Pd3TlH [No. 221], r2SCAN-relaxed structure by HSE06 + Boltzmann transport with a constant mean free path (remark: the same calculation in r2SCAN missed its lab check; the mean Hall coefficient's sign depends on the scattering that is assumed) → normal Hall coefficient at 295 K (low field, negative for n-type conduction) -0.366 ×10⁻¹⁰ m³/C
K4P3 [Cmcm], r2SCAN structure, axes a < b < c by LAK + Boltzmann transport with a constant relaxation time (remark: the same calculation in r2SCAN missed its lab check on Hall coefficients for a constant mean free path; without dispersion, so weakly bound layers or chains may lie too far apart; a component's sign depends on the scattering that is assumed; so anisotropic that a polycrystal's value can lie far from the mean; numerically unsure, as it hardly conducts in one direction) → low-field Hall coefficient R0 for H ∥ a at T = 295 K 107 ×10⁻¹⁰ m³/C, ordinary Hall effect (OHE) coefficient in a weak b-axis magnetic field at 295 K (negative for electrons) -23.9 ×10⁻¹⁰ m³/C, RH (ordinary, B → 0, B ∥ c, T = 295 K, negative if electron-like) 4.91 ×10⁻¹⁰ m³/C, orientation-averaged normal Hall coefficient at 295 K (low field, negative for n-type conduction) 29.3 ×10⁻¹⁰ m³/C
La3Sn5 [No. 63], r²SCAN geometry, b < a < c setting by r2SCAN+SOC + Boltzmann transport with a constant relaxation time (remark: the same calculation in r2SCAN missed its lab check on Hall coefficients for a constant mean free path) → low-field Hall coefficient R0 for H ∥ a at T = 295 K -8.47 ×10⁻¹⁰ m³/C, ordinary Hall effect (OHE) coefficient in a weak b-axis magnetic field at 295 K (negative for electrons) -11.0 ×10⁻¹⁰ m³/C, RH (ordinary, B → 0, B ∥ c, T = 295 K, negative if electron-like) -4.83 ×10⁻¹⁰ m³/C, orientation-averaged normal Hall coefficient at 295 K (low field, negative for n-type conduction) -8.10 ×10⁻¹⁰ m³/C
ZrTe3 [P21/m], r2SCAN structure, axes b < a < c by LAK + Boltzmann transport with a constant relaxation time (remark: the same calculation in r2SCAN missed its lab check on Hall coefficients for a constant mean free path; without dispersion, so weakly bound layers or chains may lie too far apart; a component's sign depends on the scattering that is assumed; so anisotropic that a polycrystal's value can lie far from the mean; numerically unsure, as it hardly conducts in one direction) → orientation-averaged normal Hall coefficient at 295 K (low field, negative for n-type conduction) -16.1 ×10⁻¹⁰ m³/C
Mo2Ni6P3 [No. 59], after r2SCAN structural relaxation, unit cell with a < c < b by r2SCAN+SOC + Boltzmann transport with a constant relaxation time (remark: the same calculation in r2SCAN missed its lab check on Hall coefficients for a constant mean free path) → low-field Hall coefficient R0 for H ∥ a at T = 295 K -1.15 ×10⁻¹⁰ m³/C, ordinary Hall effect (OHE) coefficient in a weak b-axis magnetic field at 295 K (negative for electrons) 7.71 ×10⁻¹⁰ m³/C, RH (ordinary, B → 0, B ∥ c, T = 295 K, negative if electron-like) 3.60 ×10⁻¹⁰ m³/C, orientation-averaged normal Hall coefficient at 295 K (low field, negative for n-type conduction) 3.39 ×10⁻¹⁰ m³/C
Sc3GaC [No. 221], r2SCAN-relaxed structure by HSE06 + Boltzmann transport with a constant relaxation time (remark: the same calculation in r2SCAN missed its lab check on Hall coefficients for a constant mean free path; its Fermi surface is small, so slight doping could change this greatly) → normal Hall coefficient at 295 K (low field, negative for n-type conduction) -169 ×10⁻¹⁰ m³/C
Ta2Si [No. 140], r2SCAN-relaxed structure by r2SCAN + Boltzmann transport with a constant mean free path (remark: this method missed its lab check; the bands' parts of the mean Hall coefficient nearly cancel, so unequal scattering could change even its sign) → low-field Hall coefficient R0 for H ∥ a at T = 295 K -0.904 ×10⁻¹⁰ m³/C, RH (ordinary, B → 0, B ∥ c, T = 295 K, negative if electron-like) -6.27 ×10⁻¹⁰ m³/C, orientation-averaged normal Hall coefficient at 295 K (low field, negative for n-type conduction) -2.69 ×10⁻¹⁰ m³/C
LaIrIn5 [No. 123], r2SCAN-relaxed structure by r2SCAN+SOC + Boltzmann transport with a constant relaxation time (remark: the same calculation in r2SCAN missed its lab check on Hall coefficients for a constant mean free path) → low-field Hall coefficient R0 for H ∥ a at T = 295 K 0.604 ×10⁻¹⁰ m³/C, RH (ordinary, B → 0, B ∥ c, T = 295 K, negative if electron-like) -4.77 ×10⁻¹⁰ m³/C, orientation-averaged normal Hall coefficient at 295 K (low field, negative for n-type conduction) -1.19 ×10⁻¹⁰ m³/C
Pt2NiGe [No. 69], r²SCAN geometry, a < b < c setting by r2SCAN+SOC + Boltzmann transport with a constant relaxation time (remark: the same calculation in r2SCAN missed its lab check on Hall coefficients for a constant mean free path; the mean Hall coefficient's sign depends on the scattering that is assumed) → low-field Hall coefficient R0 for H ∥ a at T = 295 K 23.8 ×10⁻¹⁰ m³/C, ordinary Hall effect (OHE) coefficient in a weak b-axis magnetic field at 295 K (negative for electrons) 1.63 ×10⁻¹⁰ m³/C, RH (ordinary, B → 0, B ∥ c, T = 295 K, negative if electron-like) 10.0 ×10⁻¹⁰ m³/C, orientation-averaged normal Hall coefficient at 295 K (low field, negative for n-type conduction) 11.8 ×10⁻¹⁰ m³/C
Hf2Ga [No. 140], r2SCAN-relaxed structure by PBEsol + Boltzmann transport with a constant relaxation time (remark: the same calculation in r2SCAN missed its lab check on Hall coefficients for a constant mean free path) → low-field Hall coefficient R0 for H ∥ a at T = 295 K 1.05 ×10⁻¹⁰ m³/C, RH (ordinary, B → 0, B ∥ c, T = 295 K, negative if electron-like) 5.96 ×10⁻¹⁰ m³/C, orientation-averaged normal Hall coefficient at 295 K (low field, negative for n-type conduction) 2.69 ×10⁻¹⁰ m³/C
LaAuBi2 [P4/nmm], r2SCAN structure by PBEsol + Boltzmann transport with a constant mean free path (remark: the same calculation in r2SCAN missed its lab check; without dispersion, so weakly bound layers or chains may lie too far apart; may not be converged; so anisotropic that a polycrystal's value can lie far from the mean) → low-field Hall coefficient R0 for H ∥ a at T = 295 K -0.974 ×10⁻¹⁰ m³/C, RH (ordinary, B → 0, B ∥ c, T = 295 K, negative if electron-like) -0.740 ×10⁻¹⁰ m³/C, orientation-averaged normal Hall coefficient at 295 K (low field, negative for n-type conduction) -0.896 ×10⁻¹⁰ m³/C
L12 ScGa3 [Pm-3m] by PBEsol + Boltzmann transport with electron-phonon scattering (remark: the same calculation in r2SCAN missed its lab check on Hall coefficients for a constant mean free path) → normal Hall coefficient at 295 K (low field, negative for n-type conduction) -2.65 ×10⁻¹⁰ m³/C, 295 K carrier Hall mobility (phonon scattering only) 22 cm²/(V s)
CaHg2 [P6/mmm], r2SCAN structure by LAK + Boltzmann transport with a constant relaxation time (remark: the same calculation in r2SCAN missed its lab check on Hall coefficients for a constant mean free path) → low-field Hall coefficient R0 for H ∥ a at T = 295 K 1.11 ×10⁻¹⁰ m³/C, RH (ordinary, B → 0, B ∥ c, T = 295 K, negative if electron-like) 15.5 ×10⁻¹⁰ m³/C, orientation-averaged normal Hall coefficient at 295 K (low field, negative for n-type conduction) 5.91 ×10⁻¹⁰ m³/C
CaGe2 [No. 186], r2SCAN-relaxed structure by r2SCAN+SOC + Boltzmann transport with a constant relaxation time (remark: the same calculation in r2SCAN missed its lab check on Hall coefficients for a constant mean free path; the mean Hall coefficient's sign depends on the scattering that is assumed) → low-field Hall coefficient R0 for H ∥ a at T = 295 K 50.7 ×10⁻¹⁰ m³/C, RH (ordinary, B → 0, B ∥ c, T = 295 K, negative if electron-like) 5.82 ×10⁻¹⁰ m³/C, orientation-averaged normal Hall coefficient at 295 K (low field, negative for n-type conduction) 35.7 ×10⁻¹⁰ m³/C
Pt3Sb2 [No. 72], relaxed using the r2SCAN functional, c the shortest axis and b the longest by PBEsol + Boltzmann transport with a constant relaxation time (remark: the same calculation in r2SCAN missed its lab check on Hall coefficients for a constant mean free path; the mean Hall coefficient's sign depends on the scattering that is assumed) → low-field Hall coefficient R0 for H ∥ a at T = 295 K 3.81 ×10⁻¹⁰ m³/C, ordinary Hall effect (OHE) coefficient in a weak b-axis magnetic field at 295 K (negative for electrons) 1.51 ×10⁻¹⁰ m³/C, RH (ordinary, B → 0, B ∥ c, T = 295 K, negative if electron-like) 0.695 ×10⁻¹⁰ m³/C, orientation-averaged normal Hall coefficient at 295 K (low field, negative for n-type conduction) 2.00 ×10⁻¹⁰ m³/C
ZrCo6Ge6 [No. 191], r2SCAN-relaxed structure by r2SCAN+SOC + Boltzmann transport with a constant relaxation time (remark: the same calculation in r2SCAN missed its lab check on Hall coefficients for a constant mean free path; so anisotropic that a polycrystal's value can lie far from the mean) → low-field Hall coefficient R0 for H ∥ a at T = 295 K 1.73 ×10⁻¹⁰ m³/C, RH (ordinary, B → 0, B ∥ c, T = 295 K, negative if electron-like) 5.83 ×10⁻¹⁰ m³/C, orientation-averaged normal Hall coefficient at 295 K (low field, negative for n-type conduction) 3.10 ×10⁻¹⁰ m³/C
RbGa7 [R-3m], r2SCAN structure by LAK + Boltzmann transport with a constant relaxation time (remark: the same calculation in r2SCAN missed its lab check on Hall coefficients for a constant mean free path; a component's sign depends on the scattering that is assumed; so anisotropic that a polycrystal's value can lie far from the mean) → low-field Hall coefficient R0 for H ∥ a at T = 295 K -37.3 ×10⁻¹⁰ m³/C, RH (ordinary, B → 0, B ∥ c, T = 295 K, negative if electron-like) 33.6 ×10⁻¹⁰ m³/C, orientation-averaged normal Hall coefficient at 295 K (low field, negative for n-type conduction) -13.7 ×10⁻¹⁰ m³/C
La3Ni3Zn [No. 63], r²SCAN geometry, a < b < c setting by PBEsol + Boltzmann transport with a constant relaxation time (remark: the same calculation in r2SCAN missed its lab check on Hall coefficients for a constant mean free path; a component's sign depends on the scattering that is assumed) → low-field Hall coefficient R0 for H ∥ a at T = 295 K -2.98 ×10⁻¹⁰ m³/C, ordinary Hall effect (OHE) coefficient in a weak b-axis magnetic field at 295 K (negative for electrons) -0.845 ×10⁻¹⁰ m³/C, RH (ordinary, B → 0, B ∥ c, T = 295 K, negative if electron-like) -3.07 ×10⁻¹⁰ m³/C, orientation-averaged normal Hall coefficient at 295 K (low field, negative for n-type conduction) -2.30 ×10⁻¹⁰ m³/C
Sc2Os5B4 [Pbam], r2SCAN structure, axes c < a < b by HSE06 + Boltzmann transport with a constant relaxation time (remark: the same calculation in r2SCAN missed its lab check on Hall coefficients for a constant mean free path; its Fermi surface is small, so slight doping could change this greatly; so anisotropic that a polycrystal's value can lie far from the mean) → low-field Hall coefficient R0 for H ∥ a at T = 295 K 23.5 ×10⁻¹⁰ m³/C, ordinary Hall effect (OHE) coefficient in a weak b-axis magnetic field at 295 K (negative for electrons) -153 ×10⁻¹⁰ m³/C, RH (ordinary, B → 0, B ∥ c, T = 295 K, negative if electron-like) -30.6 ×10⁻¹⁰ m³/C, orientation-averaged normal Hall coefficient at 295 K (low field, negative for n-type conduction) -53.3 ×10⁻¹⁰ m³/C
1T-Ta2CS2 [P-3m1], r2SCAN structure by HSE06 + Boltzmann transport with a constant relaxation time (remark: the same calculation in r2SCAN missed its lab check on Hall coefficients for a constant mean free path; without dispersion, so weakly bound layers or chains may lie too far apart; the mean Hall coefficient's sign depends on the scattering that is assumed; so anisotropic that a polycrystal's value can lie far from the mean; numerically unsure, as it hardly conducts in one direction) → low-field Hall coefficient R0 for H ∥ a at T = 295 K 2.94 ×10⁻¹⁰ m³/C, RH (ordinary, B → 0, B ∥ c, T = 295 K, negative if electron-like) -1.20 ×10⁻¹⁰ m³/C, orientation-averaged normal Hall coefficient at 295 K (low field, negative for n-type conduction) 1.56 ×10⁻¹⁰ m³/C
LaOs4B4 [No. 86], r2SCAN-relaxed structure by r2SCAN + Boltzmann transport with a constant relaxation time (remark: this method missed its lab check on Hall coefficients for a constant mean free path) → low-field Hall coefficient R0 for H ∥ a at T = 295 K 4.87 ×10⁻¹⁰ m³/C, RH (ordinary, B → 0, B ∥ c, T = 295 K, negative if electron-like) 2.40 ×10⁻¹⁰ m³/C, orientation-averaged normal Hall coefficient at 295 K (low field, negative for n-type conduction) 4.05 ×10⁻¹⁰ m³/C
YPt2In [No. 194], r2SCAN-relaxed structure by r2SCAN + Boltzmann transport with a constant relaxation time (remark: this method missed its lab check on Hall coefficients for a constant mean free path; the mean Hall coefficient's sign depends on the scattering that is assumed) → low-field Hall coefficient R0 for H ∥ a at T = 295 K -0.374 ×10⁻¹⁰ m³/C, RH (ordinary, B → 0, B ∥ c, T = 295 K, negative if electron-like) 1.95 ×10⁻¹⁰ m³/C, orientation-averaged normal Hall coefficient at 295 K (low field, negative for n-type conduction) 0.400 ×10⁻¹⁰ m³/C
LaPt [Cmcm], axes a < c < b by r2SCAN + Boltzmann transport with electron-phonon scattering (remark: this method missed its lab check on Hall coefficients for a constant mean free path) → low-field Hall coefficient R0 for H ∥ a at T = 295 K -1.19 ×10⁻¹⁰ m³/C, ordinary Hall effect (OHE) coefficient in a weak b-axis magnetic field at 295 K (negative for electrons) -0.664 ×10⁻¹⁰ m³/C, RH (ordinary, B → 0, B ∥ c, T = 295 K, negative if electron-like) -0.256 ×10⁻¹⁰ m³/C, orientation-averaged normal Hall coefficient at 295 K (low field, negative for n-type conduction) -0.704 ×10⁻¹⁰ m³/C, phonon-limited μH at 295 K (from directional averages) 3.8 cm²/(V s)
YSi2 [P6/mmm], r2SCAN structure by r2SCAN+SOC + Boltzmann transport with a constant mean free path (remark: the same calculation in r2SCAN missed its lab check; the lattice has imaginary phonons at 295 K in one or more functionals; the mean Hall coefficient's sign depends on the scattering that is assumed) → low-field Hall coefficient R0 for H ∥ a at T = 295 K -0.325 ×10⁻¹⁰ m³/C, RH (ordinary, B → 0, B ∥ c, T = 295 K, negative if electron-like) 0.794 ×10⁻¹⁰ m³/C, orientation-averaged normal Hall coefficient at 295 K (low field, negative for n-type conduction) 0.048 ×10⁻¹⁰ m³/C